We ran LAK on r2SCAN+rVV10 geometries on 2H-phase MoTe2 (P63/mmc) with 12.5% substitution of Ta for Mo (dopant density 1.6×10²¹ cm⁻³) (non-SOC calculation, bulk layered phase, ordered array of charge-neutral dopants, undoped lattice constants from r2SCAN+rVV10) (remark: not checked against measurements) and found that its supercell magnetic moment per dopant atom is 0.35 μB. We ran LAK on r2SCAN geometries on GaAlAs2 (space group P-4m2) with 12.5% of the Al atoms replaced by C (1.4×10²¹ cm⁻³) (long-range-ordered alloy, regularly spaced neutral dopants, constrained to the pristine r2SCAN cell, no SO coupling) (remark: not checked against measurements) and found that its supercell magnetic moment per dopant atom is 0.78 μB, its C magnetic moment is 0.10 μB and its magnetic moment μ_NN on the neighbors of C is 0.17 μB. We ran LAK on r2SCAN geometries on Pb-doped GaAs (F-43m, 6.9×10²⁰ cm⁻³, 3.12% of Ga sites substituted) (neutral dopants on a regular lattice, r2SCAN cell of the dopant-free crystal, SOC off) (remark: not checked against measurements; its carriers are neither clearly free nor bound) and found that its supercell magnetic moment per dopant atom is 0.93 μB, its Pb magnetic moment is 0.13 μB and its magnetic moment μ_NN on the neighbors of Pb is 0.38 μB. We ran LAK on r2SCAN geometries on Zr-doped InAs (F-43m, 5.6×10²⁰ cm⁻³, 3.12% of In sites substituted) (periodic array of neutral dopants, at the undoped r2SCAN+rVV10 lattice, site symmetry 222, no spin-orbit coupling) (remark: not checked against measurements; another form is close in energy, and other methods may prefer it; dopant states pin the Fermi level, so the carrier count is an estimate) and found that its supercell magnetic moment per dopant atom is 0.93 μB, its Zr magnetic moment is 0.54 μB and its magnetic moment μ_NN on the neighbors of Zr is -0.06 μB. We ran DFT-r2SCAN on In-doped 3C-SiC (F-43m) with 6.25% of the C sites substituted (3.0×10²¹ cm⁻³) (neutral dopants on a regular lattice, r2SCAN cell of the dopant-free crystal, SOC off) (remark: not checked against measurements) and found that its supercell magnetic moment per dopant atom is 0.34 μB, its In magnetic moment is 0.07 μB and its magnetic moment μ_NN on the neighbors of In is 0.06 μB. When In-doped ZnTe (F-43m, 5.6×10²⁰ cm⁻³, 3.12% of Zn sites substituted) (ordered neutral dopants, r2SCAN+rVV10 lattice parameters of the pristine host, spin-orbit coupling neglected) is calculated with LAK on r2SCAN geometries (remark: not checked against measurements), the supercell magnetic moment per dopant atom is 0.99 μB, the In magnetic moment is 0.23 μB and the magnetic moment μ_NN on the neighbors of In is 0.42 μB. When InAlP2 (space group P-4m2) with 12.5% of the In atoms replaced by C (1.4×10²¹ cm⁻³) (ordered (non-random) alloy, ordered array of neutral dopants, undoped-host r2SCAN cell, site point group Cs, SOC off) is calculated with LAK on r2SCAN geometries (remark: not checked against measurements; another form is close in energy, and other methods may prefer it), the supercell magnetic moment per dopant atom is 1 μB, the C magnetic moment is 0.37 μB and the magnetic moment μ_NN on the neighbors of C is 0.04 μB. When Ca-substituted GaN (P63mc, Ga-site dopant fraction 6.25%, dopant concentration 2.7×10²¹ cm⁻³) (neutral dopants on a regular lattice, r2SCAN cell of the dopant-free crystal, SOC off) is calculated with HSE06 on r2SCAN geometries (remark: not checked against measurements), the supercell magnetic moment per dopant atom is 1 μB, the Ca magnetic moment is 0.06 μB and the magnetic moment μ_NN on the neighbors of Ca is 0.72 μB. When Re-substituted ZnO (P63mc, Zn-site dopant fraction 2.78%, dopant concentration 1.2×10²¹ cm⁻³) (periodic charge-neutral dopants, lattice of the undoped crystal from r2SCAN, site point group 1, no spin-orbit coupling) is calculated with LAK on r2SCAN geometries (remark: not checked against measurements; another form is close in energy, and other methods may prefer it), the supercell magnetic moment per dopant atom is 3 μB, the Re magnetic moment is 2.41 μB and the magnetic moment μ_NN on the neighbors of Re is 0.30 μB. When α-Ga2O3 (R-3c) with Ta on 6.25% of the Ga sites (2.6×10²¹ cm⁻³) (periodic array of neutral dopants, at the undoped r2SCAN lattice, no spin-orbit coupling) is calculated with TASK on r2SCAN geometries (remark: not checked against measurements; dopant states pin the Fermi level, so the carrier count is an estimate), the supercell magnetic moment per dopant atom is 1.92 μB, the Ta magnetic moment is 1.41 μB and the magnetic moment μ_NN on the neighbors of Ta is -0.05 μB. We ran LAK on r2SCAN geometries on In2O3 (Ia-3) with Mn on 3.12% of the In sites (9.5×10²⁰ cm⁻³) (periodic array of neutral dopants, site beside 6 O, at the undoped r2SCAN lattice, site symmetry 2, no spin-orbit coupling) (remark: not checked against measurements; another form is close in energy, and other methods may prefer it) and found that its supercell magnetic moment per dopant atom is 4 μB, its Mn magnetic moment is 3.77 μB and its magnetic moment μ_NN on the neighbors of Mn is 0.03 μB. When Mn-doped InGaZnO4 (R3m, 11.1% of Ga sites substituted, 1.4×10²¹ cm⁻³) (layered Ga/Zn ordering, periodically repeated neutral impurities, r2SCAN lattice of the pure host crystal, spin-orbit coupling not included) is calculated with HSE06 on r2SCAN geometries (remark: not checked against measurements), the supercell magnetic moment per dopant atom is 4 μB, the Mn magnetic moment is 3.74 μB and the magnetic moment μ_NN on the neighbors of Mn is 0.05 μB. When SiGe (F-43m) with Mg on 6.25% of the Ge sites (1.5×10²¹ cm⁻³) (ordered alloy, periodic array of neutral dopants, at the undoped r2SCAN lattice, no spin-orbit coupling) is calculated with HSE06 on r2SCAN geometries (remark: not checked against measurements; unreliable, as the coarse k-mesh may polarize the carriers falsely; its carriers are neither clearly free nor bound), the supercell magnetic moment per dopant atom is 2 μB, the Mg magnetic moment is 0.06 μB and the magnetic moment μ_NN on the neighbors of Mg is 0.44 μB. We ran LAK on r2SCAN geometries on Cd-doped AlP (F-43m, 3.8×10²⁰ cm⁻³, 1.56% of Al sites substituted) (neutral dopants on a regular lattice, r2SCAN cell of the dopant-free crystal, SOC off) (remark: not checked against measurements; its carriers are neither clearly free nor bound) and found that its supercell magnetic moment per dopant atom is 0.38 μB, its Cd magnetic moment is 0.02 μB and its magnetic moment μ_NN on the neighbors of Cd is 0.11 μB. We ran DFT-r2SCAN on SiGe (F-43m) with Mn on 1.56% of the Si sites (3.7×10²⁰ cm⁻³) (ordered alloy, periodic array of neutral dopants, at the undoped r2SCAN lattice, no spin-orbit coupling) (remark: not checked against measurements; its carriers are neither clearly free nor bound) and found that its supercell magnetic moment per dopant atom is 3.02 μB, its Mn magnetic moment is 3.71 μB and its magnetic moment μ_NN on the neighbors of Mn is -0.41 μB. When 2H-MoS2 (P63/mmc) with Sn on 4.17% of the Mo sites (7.7×10²⁰ cm⁻³) (bulk layered crystal, periodic array of neutral dopants, at the undoped r2SCAN+rVV10 lattice, site symmetry mm2, no spin-orbit coupling) is calculated with HSE06 on r2SCAN+rVV10 geometries (remark: not checked against measurements; another form is close in energy, and other methods may prefer it), the supercell magnetic moment per dopant atom is 2 μB, the Sn magnetic moment is 0.04 μB and the magnetic moment μ_NN on the neighbors of Sn is 0.03 μB. When cubic BN (F-43m) with Mg on 3.12% of the B sites (2.7×10²¹ cm⁻³) (periodic array of neutral dopants, at the undoped r2SCAN lattice, no spin-orbit coupling) is calculated with TASK on r2SCAN geometries (remark: not checked against measurements; its carriers are neither clearly free nor bound), the supercell magnetic moment per dopant atom is 0.85 μB, the Mg magnetic moment is 0.02 μB and the magnetic moment μ_NN on the neighbors of Mg is 0.32 μB. We ran DFT-r2SCAN on 4H-SiC (space group P6₃mc) in which Mg replaces 2.78% of the Si atoms (1.3×10²¹ cm⁻³) (dopants: neutral and periodic, site: quasi-cubic, neighbors: 4 C, lattice: undoped r2SCAN, site symmetry: 3m, SOC: off) (remark: not checked against measurements; another form is close in energy, and other methods may prefer it) and found that its supercell magnetic moment per dopant atom is 2 μB, its Mg magnetic moment is 0.06 μB and its magnetic moment μ_NN on the neighbors of Mg is 0.73 μB.